First-principles data

1. CdHgSe₂ (space group P3m1): Stillinger-Weber (force field) volume 27.9 Å³/atom
2. Pt3Cu2Hg3 (space group P4mm), +1% biaxial strain in the (001) plane: PET-MAD-S 1.6 (machine-learned potential) volume 16.8 Å³/atom
3. NbMoS₃Se (space group P3m1), -1% uniaxial strain along [1-100]: PBE+D3(BJ) volume 18.4 Å³/atom
4. BiAlS₃ (space group R3c), at 1.5 GPa: optB88-vdW volume 21.7 Å³/atom